With r2SCAN, we obtain for the 119Sn Mössbauer spectrum of Sr₂CoSnO₆ (P4/mmm) an isomer shift against CaSnO3 or SnO2 (Sn) of -0.04 mm/s, a quadrupole splitting (Sn) of -0.72 mm/s, a field gradient Vzz (Sn) of 8.65 ×10²¹ V/m² and a field gradient's asymmetry (Sn) of 0.05.
Calculations on Y3CuO (Cmcm) with r2SCAN yield an electrons per atom (filled shells, Y 4d) of 2.0, a band centre from the Fermi level (filled shells, Y 4d) of -1.68 eV, an electrons per atom (filled shells, Cu 3d) of 9.7, a band centre from the Fermi level (filled shells, Cu 3d) of -3.21 eV, an electrons per atom (filled shells, O 2p) of 4.9 and a band centre from the Fermi level (filled shells, O 2p) of -5.64 eV.
Calculations on La₄Ni₂Al₅ (P2/m) with r2SCAN yield a width of hyperbolic range of 0.00 eV and a mean interband ε2 from 800 to 2500 nm of 45.
With r2SCAN, we obtain for CaPtTeO₆ (P312) a formation energy of -1.6 eV per atom.